single adatom of Co on Mo(110) with one quarter of its top-layer sites taken by Sn; r2SCAN+rVV10 (remark: the added element's arrangement is assumed); distance to the closest Mo atom at the energetically most favorable site: 2.47 Å; vertical distance above the outermost atom of the clean surface, at the minimum-energy site: 1.22 Å; net Bader charge at the lowest-energy adsorption site: -0.16 e; magnitude of the Hirshfeld atomic spin population N↑ − N↓ of the adatom at the minimum-energy site: 2.03 μ_B